Computed values

r2SCAN run on Ca3Mg9Pd2 in Immm finished: mean net atomic charge of Ca from Bader analysis = 1.28 e, mean net atomic charge of Mg from Bader analysis = 0.46 e, mean net atomic charge of Pd from Bader analysis = -3.97 e
r2SCAN run on NaAl(SeO4)2 in C2/m finished: mean net atomic charge of Na from Bader analysis = 0.91 e, mean net atomic charge of Al from Bader analysis = 2.62 e, mean net atomic charge of Se from Bader analysis = 3.04 e, mean net atomic charge of O from Bader analysis = -1.20 e
r2SCAN+U run on NdMn3V4O12 in R-3 finished: mean net atomic charge of Nd from Bader analysis = 2.19 e, mean net atomic charge of Mn from Bader analysis = 1.73 e, mean net atomic charge of V from Bader analysis = 2.00 e, mean net atomic charge of O from Bader analysis = -1.28 e
r2SCAN run on Mg8RhAg2 in Immm finished: mean net atomic charge of Mg from Bader analysis = 1.41 e, mean net atomic charge of Rh from Bader analysis = -4.99 e, mean net atomic charge of Ag from Bader analysis = -3.14 e
r2SCAN run on HfTiCu4 in Cmmm finished: mean net atomic charge of Hf from Bader analysis = 1.46 e, mean net atomic charge of Ti from Bader analysis = 1.26 e, mean net atomic charge of Cu from Bader analysis = -0.68 e
r2SCAN run on Cr4GaGeN2 in P-6m2 finished: mean net atomic charge of Cr from Bader analysis = 1.10 e, mean net atomic charge of Ga from Bader analysis = -0.53 e, mean net atomic charge of Ge from Bader analysis = -0.68 e, mean net atomic charge of N from Bader analysis = -1.59 e
r2SCAN run on TaFe in Pm-3m finished: mean net atomic charge of Ta from Bader analysis = 0.84 e, mean net atomic charge of Fe from Bader analysis = -0.84 e
r2SCAN run on Pd6Ag5Ga in Immm finished: mean net atomic charge of Pd from Bader analysis = -0.20 e, mean net atomic charge of Ag from Bader analysis = 0.10 e, mean net atomic charge of Ga from Bader analysis = 0.69 e